With PET-MAD-S 1.6 (machine-learned potential), we obtain for ordered Mg0.75Zn0.25O (P-6m2, no. 187) (external pressure of 6 GPa) an orientation-averaged phonon thermal conductivity at 300 K of 39.17 W m⁻¹ K⁻¹, a basal-plane (⊥ c) lattice thermal conductivity at T = 300 K of 32.53 W m⁻¹ K⁻¹, a lattice thermal conductivity in the c direction at 300 K of 52.47 W m⁻¹ K⁻¹ and an average κ_L at 300 K (isotopically pure) of 41.39 W m⁻¹ K⁻¹.
Calculations on LiCdSeI (R3m, no. 160) with DFT-PBEsol yield a volume of 29.6 Å³ per atom.
Calculations on CsBeAs (C2/m, no. 12) with DFT (r2SCAN) yield a volume of 29.3 Å³ per atom.
Calculations on chromium gallium carbide (Cr2GaC) (R3m, no. 160) with RPA@r2SCAN yield an enthalpy of formation of -0.15 eV atom⁻¹.
With r2SCAN+SOC, we obtain for TaPt5 (Cmmm, no. 65) (external pressure of 8 GPa) a volume of 15.1 Å³ per atom.
Calculations on Mg3Ti2Ru (P4/mmm) with PET-OMat-S (machine-learned potential) (remark: without LO-TO splitting) yield a highest phonon wavenumber at q = 0 (without LO–TO splitting) of 283 cm⁻¹.
Calculations on Cd2HgZn3Te6 (P3m1, no. 156) with DFT (r2SCAN) yield a crystallographic density D_x of 6.024 g/cm3, an average nearest-neighbor distance of 2.707 Å, a unit cell dimension a of 4.472 Å, a c-axis length of 22.08 Å and a mean Te-site bond distance (CN = 4) of 2.748 Å.
Experimentally, WB2 (hexagonal) has a density of 12.75 g/cm³. With DFT (r2SCAN), we obtain for WB2 (Pmmn) a unit cell dimension a of 2.920 Å, a b-axis length of 4.644 Å, a c-axis length of 4.214 Å, a crystallographic density D_x of 11.94 g/cm3 and an average nearest-neighbor distance of 1.952 Å.
Calculations on Nb2Mo2V3CrC4 (I4mm, no. 107) with SevenNet-0 (machine-learned potential) yield a bulk modulus of 241 GPa.
Calculations on La2MnCoSi6 (Amm2, no. 38) (-2.25% biaxial strain parallel to (001)) with hybrid DFT (HSE06) yield a computed band-gap energy of 0.00 eV.
Calculations on BiAlSe3 (R3m, no. 160) with r2SCAN+rVV10 yield a hole effective mass (harmonic mean over directions) of 0.514 m_e.
With MACE-MPA-0 (machine-learned potential), we obtain for Pd2NiSn (Fm-3m, no. 225) a frequency of the lowest Γ-point optical mode (negative values denote imaginary frequencies) of 123.7 cm⁻¹.
Measurements on BaSO4 (Pnma) find a longitudinal speed of sound of 4.3 km/s (298 K). Measurements on BaSO4 (barite, Pnma) find a shear modulus of 23.8 GPa (isotropic polycrystalline average), a Young's modulus of 57.8 GPa (polycrystal, natural massive barite), a Poisson's ratio of 0.31 (isotropic polycrystalline average) and a transverse speed of sound of 2.22 km/s (isotropic polycrystalline average). Calculations on barium sulfate (BaSO4) (Cmcm, no. 63) with PET-MAD-S 1.6 (machine-learned potential) yield a G_VRH of 16.02 GPa, a VRH-averaged elastic modulus E of 43.27 GPa, a ν_VRH of 0.350, a polycrystalline P-wave velocity of 4.262 km s⁻¹, a shear sound speed (polycrystalline) of 2.045 km s⁻¹ and a Debye temperature (elastic) of 267.0 K.
Calculations on Li2BaSrSb2 (P-3m1, no. 164) with DFT (r2SCAN) yield a computed band-gap energy of 1.04 eV.
Calculations on MgPbTi2O6 (Pmm2) with DFT-PBEsol yield a volume of 12.7 Å³ per atom.
Calculations on BaMo2O4 (I41/amd) (on the lattice of CaMo2O4) with rSCAN yield a maximum atom-resolved spin moment of 2.065 μB.